| Formula | Space group | Method | Remark | Result |
|---|---|---|---|---|
| rhombohedral rubidium sodium manganese iodide (Rb₂NaMnI₆) | R3̄m | r²SCAN+U+rVV10 | - | volume per atom 40 Å³ per atom |
| orthorhombic Sc₆Mg₅Al intermetallic | Cmmm | DFT (r2SCAN) | - | reflectance at a wavelength of 450 nm 58 %; reflectance at a wavelength of 550 nm 57 %; reflectance at a wavelength of 633 nm 58 %; reflectance at a wavelength of 650 nm 58 % |
| orthorhombic ZrNi₄ intermetallic | Imma | DFT (r2SCAN) | - | net magnetization 0.0 μ_B/atom |
| tetragonal LaPtZnAl₂ intermetallic | P4/nmm | DFT (r2SCAN) | - | unscreened free-carrier plasma energy ħω_p 4.44 eV; minimum Drude plasma frequency over polarization directions 3.09 eV; position of the lowest plasmon resonance 13.86 eV; quasi-static Q_LSPR (−ε_1/ε_2) at 633 nm 0.35; solar absorptance of an opaque sample 38 %; visible light transmittance of a 10 nm film 29 % |
| tetragonal strontium copper zinc antimonide (Sr₂Cu₃ZnSb₄) | P4̄m2 | DFT (r2SCAN) | - | N(E_F) 0.15 per eV per atom |
| rhombohedral Rb₃(B₁₂H₁₂)I | R3̄m | DFT (r2SCAN) | - | K/G 1.60; longitudinal elastic wave velocity (v_l) 3.35 km/s; transverse elastic wave velocity v_t 1.96 km/s; average elastic wave velocity v_m 2.17 km/s; Debye temp. 276 K; theoretical minimum κ_L 0.74 W/(m K) |
| monoclinic PbCo₂(HPO₃)₃ | Cm | r²SCAN+U | - | bulk modulus 79 GPa |
| hexagonal sodium barium bismuth arsenide (Na₃Ba₃BiAs₂) | P6̄2m | r²SCAN+rVV10 | - | formation energy relative to the convex hull 4 meV per atom; cohesion energy 3.12 eV/atom; ρ_calc 4.89 g/cc; spin-orbit-corrected formation energy per atom -1.036 eV/atom |
| triclinic chromous hydrazine sulfate | P1̄ | r²SCAN+rVV10 | - | C24 -5.7 GPa; C25 3.9 GPa; C26 0.5 GPa; C34 -7.3 GPa; C35 -4.6 GPa; C36 -3.1 GPa |
| orthorhombic Sr₂Zn₃Al₅ intermetallic | Ibam | DFT (r2SCAN) | - | rigidity modulus 41.1 GPa; E 101 GPa; lateral contraction ratio ν 0.22; ρ_calc 4.04 g/cc; K 60.5 GPa; universal elastic anisotropy (A_U) 0.43 |
| orthorhombic lanthanum protactinium nitride (La₂PaN₄) | Pbam | DFT (r2SCAN) | - | enthalpy of formation -1.6 eV/atom |
| orthorhombic calcium scandium selenide (CaSc₂Se₃) | Immm | DFT (r2SCAN) | - | real permittivity ε′ at 633 nm -0.20; imaginary dielectric function ε_2(633 nm) 1.8 |
| orthorhombic sodium beryllium sulfide (Na₂BeS₂) | Ibam | DFT (r2SCAN) | - | energy separation ΔE to the next valence band 0.19 eV |
| tetragonal Y₄RhZn₃ intermetallic | P4/mmm | DFT (r2SCAN) | - | avg. Bader vol. (Y) 16.8 Å^3; avg. Bader vol. (Rh) 28.0 Å^3; avg. Bader vol. (Zn) 26.8 Å^3 |
| monoclinic vanadium tungsten silicide (VWSi₄) | C2/m | DFT (r2SCAN) | - | L* 73; CIELAB red-green coordinate a* -4; color parameter b* -3; CIELAB chroma C* 5 |
| Li2ZnAt4 | I-42m | r²SCAN+rVV10 | - | energy separation ΔE to the next valence band 0.00 eV |
| monoclinic Hg₂Ge₂AsP₃ | C2 | DFT (r2SCAN) | - | modulus of the arsenic nuclear quadrupole coupling e²Qq/h 111 MHz; highest As NQR frequency 59.8 MHz |
| monoclinic thallium silver rhenium bromide (TlAg₂ReBr₈) | P2/m | r²SCAN+rVV10 | - | enthalpy of formation -0.5 eV/atom |
| Pd6AuAl2 | Fmmm | DFT (r2SCAN) | - | PDOS(E_F) of palladium 4d orbitals per eV per atom of Pd 0.27; PDOS(E_F) of gold 5d orbitals per eV per atom of Au 0.13; PDOS(E_F) of aluminum 3p orbitals per eV per atom of Al 0.26 |
| barium monoferrite (BaFe₂S₄) | - | DFT (r2SCAN) | - | electron DOS mass m_de 6.9 m₀; conduction-band effective DOS at 300 K 4.5e+20 cm^-3; energy separation to the next conduction band of the same spin 0.06 eV; m_h* 1.8 m₀; valence-band density-of-states effective mass 6.8 m₀; effective density of states for holes at T = 300 K 4.4e+20 cm^-3 |
| monoclinic barium erbium chloride (Ba₂ErCl₇) | P2₁/c | r²SCAN+rVV10 shifted to the HSE06 gap | - | n(0) 1.80; clamped-ion dielectric permittivity ε(∞) 3.23; n(589 nm) 1.82; long-wavelength refractive-index anisotropy 0.017; birefringence (λ = 589 nm) 0.019; constringence 45 |
| Sm3CuGeS7 | P63 | r²SCAN shifted to the HSE06 gap | 4f levels left out | energy at which direct absorption first reaches 1 per micrometre 3.09 eV; computed offset of the absorption onset above the band gap 0.43 eV; energy at which direct absorption first reaches 10 per micrometre 3.48 eV; 589 nm absorption coefficient due to k-conserving transitions 0.00 per μm; ideal solar cell efficiency for a 0.5 μm thick absorber with direct absorption only 3.5 % |
| cubic cesium protactinium uranium sulfide (Cs₄Pa₃US₁₂) | Im3̄m | r²SCAN+rVV10 | - | computed fundamental gap including spin–orbit effects 0.92 eV |
| trigonal cobalt(II) tantalate | P321 | r²SCAN+U | - | E_VBM − E_VBM(opposite spin) 0.01 eV; opposite-spin CBM relative to the overall CBM 0.01 eV |